According to r2SCAN meta-GGA, Fe7Ni2 in P-3m1, #164 (ε_biax = +2.4% in the (0001) plane) has a total magnetic moment per atom of 2.4 μB/atom.
At the DFT-LDA level, V2CrGaO6 in R3, #146 shows a computed VBM–CBM gap of 0.0 eV.
According to HSE06 hybrid DFT, Pb2AlNbO6 in Fm-3m, #225 (+1.2% [110] uniaxial strain) has a computed VBM–CBM gap of 3.6 eV.
According to PBEsol+DMFT, Ru3Ni5 in Cmmm has a largest persistent d-electron local moment in the paramagnet of 0.269 Bohr magnetons, a maximum instantaneous local moment of a d shell of 1.571 Bohr magnetons and a mass enhancement factor of 1.536.
According to HSE06 hybrid DFT, Hf6PdGa2 in P-62m has an average DOS within approximately ±0.2 eV of the Fermi level of 0.552 states/eV per atom.
At the DFT-LDA level, Rb4PtAs2 in R-3m, #166 (at a pressure of 3 GPa) shows an average DOS within approximately ±0.2 eV of the Fermi level of 0.796 states/eV per atom.
At the LDA+U level, cubic PZO in Pm-3m, #221 shows a computed VBM–CBM gap of 2.2 eV.
According to PET-OMat-S (machine-learned potential), In4Ga3AlP8 in P-4m2 has a Voigt–Reuss–Hill shear modulus of 37.38 GPa, a Hill-averaged Young's modulus of 94.81 GPa, a C11 of 125.2 GPa, a C12 of 28.23 GPa, a C13 of 50.79 GPa and a C33 of 103.2 GPa.
According to DFT (PBEsol), Ti3MoSe6 in R-3, #148 (fixed Zr3MoSe6 cell) has a total magnetic moment per atom of 0.1 μB/atom.
According to GW (G0W0@r2SCAN), PbSnS2 in Amm2, #38 (remark: doubtful: the k-points may have missed a band edge, or a crossing of bands) has a computed lowest direct bandgap of 1.545 eV.
At the GW (G0W0@r2SCAN) level, PdSe5SF2 in P1, #1 shows a computed VBM–CBM gap of 1.9 eV.
According to DFT (PBEsol), In3Al2AsSb4 in C2, #5 (remark: doubtful: the gap is so narrow that the bands may be inverted) has a m_h* (harmonic average over directions) of 0.056 m_e.
According to r2SCAN meta-GGA, CaTlInPbCl6 in R3, #146 has a computed lowest direct bandgap of 3.821 eV.
According to DFT (PBEsol), rhombohedral cadmium metastannate (-2% [11-20] uniaxial strain) has a computed lowest direct bandgap of 1.180 eV. In the lab, unstrained CdSnO3 (ilmenite, R-3) shows a band gap of 3.07 eV.
According to r2SCAN meta-GGA, Cr3Mo5 in Im-3m, #229 has a D_calc of 9.340 g/cm3, a mean nearest-neighbour distance of 2.638 angstrom, a lattice parameter a of 6.092 angstrom and an average distance from the Cr site to its 8 nearest neighbors of 2.638 angstrom.
At the r2SCANh level, CaCu3InS4 in Ama2, #40 shows a computed lowest direct bandgap of 1.876 eV and a median of the energy distribution of optical transitions of 5.831 eV.
According to r2SCAN meta-GGA, LaTa2Si2C in P4/mmm, #123 has a D_calc of 8.954 g/cm3, a mean nearest-neighbour distance of 2.359 angstrom, a lattice parameter a of 4.299 angstrom, a lattice parameter c of 5.711 angstrom and an average distance from the Ta site to its 2 nearest neighbors of 2.149 angstrom.
At the r2SCAN meta-GGA level, D0a NbNi3 (-2% [100] uniaxial strain) shows an average DOS within approximately ±0.2 eV of the Fermi level of 0.616 states/eV per atom, a strain-induced change in total energy of 4.682 meV atom⁻¹ and a uniaxial normal stress (compression negative) of -6.128 GPa.
According to DFT (PBEsol), Mg2SiS4 in P-3m1, #164 (-2% [11-20] uniaxial strain) has a computed lowest direct bandgap of 2.253 eV.
According to HSE06 hybrid DFT, H2Ca2O3 in P-3m1, #164 (+1.6% [11-20] uniaxial strain) has a computed VBM–CBM gap of 5.6 eV.
According to r2SCAN meta-GGA, SrMg2Au2Si2 in R-3m, #166 has an average DOS within approximately ±0.2 eV of the Fermi level of 0.197 states/eV per atom.
According to HSE06 hybrid DFT, Sr2AuAsO6 in C2/m, #12 has a computed lowest direct bandgap of 3.264 eV and a m_h* (harmonic average over directions) of 2.969 m_e.
At the DFT (PBEsol) level, FeCo2Ge in P4/mmm, #123 shows an average DOS within approximately ±0.2 eV of the Fermi level of 0.823 states/eV per atom, an average band velocity magnitude at E_F of 2.507 10⁵ m/s, a spin polarization around the Fermi energy of -56.72 %, a Voigt–Reuss–Hill shear modulus of 75.64 GPa, a Hill-averaged Young's modulus of 202.5 GPa and a C11 of 326.6 GPa.
According to SevenNet-0 (machine-learned potential), HfTa4Fe in C2/m, #12 (remark: doubtful: it relaxed to a cell whose proportions differ from the given one's by over 8%) has a Voigt–Reuss–Hill shear modulus of 26.38 GPa, a Hill-averaged Young's modulus of 75.21 GPa, a Hill-averaged Poisson ratio of 0.425, a longitudinal wave velocity of the polycrystalline aggregate of 3.691 km s⁻¹, a transverse elastic wave velocity in the polycrystal of 1.329 km s⁻¹ and a Θ_D (elastic) of 172.3 K.